{"formula": "a free-standing (111) film of 6 cation layers cut from monoclinic (P21/c) HfO2", "case": "bare, doped with 1 La for Hf and 1 interstitial H per 49 Å² cell, dopants in the second cation layer", "xc": "PBEsol on r2SCAN+rVV10 geometries", "remark": "the same calculation in r2SCAN+rVV10 missed its lab check", "dopant segregation energy (mid-film reference, negative when segregation is favored) [eV per La]": -0.913}
{"formula": "unsupported ultrathin film of rutile-phase TiO2 (P42/mnm) consisting of 6 cation planes parallel to (110)", "case": "2×1 cell, bare, doped with 1 La for Ti and 1 F for O per 38 Å² cell, dopants in the outermost cation layer", "xc": "PBEsol on r2SCAN+rVV10 geometries", "remark": "the same calculation in r2SCAN+rVV10 missed its lab check", "dopant segregation energy (mid-film reference, negative when segregation is favored) [eV per La]": -1.491}
{"formula": "m-ZrO2 (-111) slab in vacuum (P21/c, 6 cation layers)", "case": "bare, doped with 1 La for Zr and 1 F for O per 44 Å² cell, dopants in the outermost cation layer", "xc": "r2SCAN on r2SCAN+rVV10 geometries", "remark": "the same calculation in r2SCAN+rVV10 missed its lab check", "dopant segregation energy (mid-film reference, negative when segregation is favored) [eV per La]": -2.371}
{"formula": "a free-standing (101) film of 6 cation layers cut from tetragonal (P42/nmc) Hf0.5Zr0.5O2", "case": "indexed on a 3.6 × 3.6 × 5.2 Å cell, Hf and Zr in alternate planes, with 2 H2O taken up on each face, doped with 1 La for Hf and 1 interstitial H per 45 Å² cell, dopants in the second cation layer at the face with the higher vacuum level before doping", "xc": "r2SCAN on r2SCAN+rVV10 geometries", "remark": "the same calculation in r2SCAN+rVV10 missed its lab check", "dopant segregation energy (mid-film reference, negative when segregation is favored) [eV per La]": -0.498}